Computed values

crystal, symmetry, system, functional, remark, result
AuNi₄Tb, F-43m, "neutral antisite Ni on the Au sublattice, 24-atom supercell", DFT-PBEsol, -, density of states within about 0.4 eV of the Fermi level 2.020 states/eV per atom; spin polarisation near the Fermi level -58.47 %; net spin moment of the cell 28.71 μB; largest spin moment on one atom 6.026 μB
Ti5Co4Pd, P4/mmm, "Ru substituting for Co (13-fold site), 1 in 16", BEEF-vdW, -, density of states within about 0.4 eV of the Fermi level 1.080 states/eV per atom; spin polarisation near the Fermi level 19.80 %; largest spin moment on one atom 0.945 μB
Hf2S, P63/mmc, "B substituting for S, 1 in 8", DFT-PBEsol, -, density of states within about 0.4 eV of the Fermi level 0.488 states/eV per atom
AsNb₄P₃, Cm, "C on the As site (site 1 of 2), 1 of 4 replaced", hybrid DFT (HSE06), "doubtful: the average over energy may be far from the value at the Fermi level itself, and can even change the other way", density of states within about 0.4 eV of the Fermi level 0.209 states/eV per atom
SnSTe, C2, "neutral S vacancy (site 2 of 2), 24-atom cell", DFT-PBEsol, -, density of states within about 0.4 eV of the Fermi level 0.329 states/eV per atom
Al₈CuPt₂Rh, P422, -, vdW-DF-cx, -, density of states within about 0.4 eV of the Fermi level 0.412 states/eV per atom
IrPt2CuAl8, C222, "neutral Cu-on-Pt antisite (next to 8 Al and 2 Ir), 36-atom cell", HSEsol, -, density of states within about 0.4 eV of the Fermi level 0.344 states/eV per atom
La₃PSe₂, P-3m1, -, vdW-DF2, -, density of states within about 0.4 eV of the Fermi level 0.714 states/eV per atom
D019 Ir₃Mo, -, "Rh on the Mo site, 1 of 6 replaced", DFT (r2SCAN), -, density of states within about 0.4 eV of the Fermi level 0.738 states/eV per atom
CaCu₄In, F-43m, "neutral Ca-site vacancy, 24-atom supercell", HSE12, -, density of states within about 0.4 eV of the Fermi level 0.349 states/eV per atom
PdPtSi, P4/nmm, "neutral antisite Pt on the Pd sublattice, 24-atom supercell", rev-vdW-DF2, -, density of states within about 0.4 eV of the Fermi level 0.215 states/eV per atom
1T-S₂Ta, P-3m1, "Zr on the Ta site, x_Zr = 11.1%", vdW-DF2, -, density of states within about 0.4 eV of the Fermi level 0.556 states/eV per atom